SnLa2CaO6 (#148); PBE; energy of formation: -2.84 eV per atom
Al4P2AsSb (P-42m); r²SCAN (remark: without LO-TO splitting); top optical phonon: 409 cm⁻¹
ZnCd2Te3 (#156), -3.6% (0001) biaxial strain, out-of-plane dimension fixed; PET-OMat-S (machine-learned potential); energy relative to the unstrained cell: 25.42 meV/atom; mean in-plane stress, positive in tension: -3.583 GPa
AgCuNiAl (F-43m); PET-OMat-S (machine-learned potential); volume: 13.5 Å³ per atom
Zr3TiO8 (P4/mmm); HSEsol; theoretical smallest direct gap: 3.036 eV
LiSbTi2S6 (#146), +0.75% uniaxial strain parallel to [0001]; PBE0; theoretical band gap: 1.75 eV
Ti2PbCaO6 (#123), under 4 GPa pressure; PBEsol; change in volume: -1.996 %
KPb2 (Fd-3m); SevenNet-0 (machine-learned potential) (remark: without LO-TO splitting); top optical phonon: 78 cm⁻¹
pyrite-type RuS2 (Pa-3), at 9 GPa; r²SCAN; lowest optical phonon at the zone centre (negative if imaginary): 186.8 cm⁻¹
AlInO3 (#155); r²SCAN; shear modulus (Hill average): 96.53 GPa; Young's modulus (Hill average): 251.5 GPa; elastic constant C11: 376.0 GPa; elastic constant C12: 178.7 GPa; elastic constant C13: 125.9 GPa
cupric telluride (#225); r2SCAN+D3(BJ); density of states within about 0.2 eV of the Fermi level: 0.472 states/eV per atom; mean Fermi velocity: 9.747 10⁵ m/s; shear modulus (Hill average): 27.74 GPa; Young's modulus (Hill average): 75.05 GPa; Poisson's ratio (Hill average): 0.353; longitudinal speed of sound in a polycrystal: 3.909 km/s
CdMg2O3 (#12); LDA (remark: doubtful); hole mass (harmonic mean over directions): 1.721 m_e
AlGa3N2P2 (#35); PET-MAD-S 1.6 (machine-learned potential) (remark: without LO-TO splitting); top optical phonon: 559 cm⁻¹
La4AgAuCu2Se8 (P2), +3% uniaxial strain along [010], other dimensions held; PET-OMat-S (machine-learned potential); energy relative to the unstrained cell: 3.618 meV/atom; uniaxial stress, positive in tension: 1.497 GPa
AgNaCl2 (#123), +2.4% (110) biaxial strain, out-of-plane dimension fixed; PBEsol (remark: without LO-TO splitting); top optical phonon: 202 cm⁻¹
Ge2ZrTiO6 (#25); PBE (remark: without LO-TO splitting); top optical phonon: 824 cm⁻¹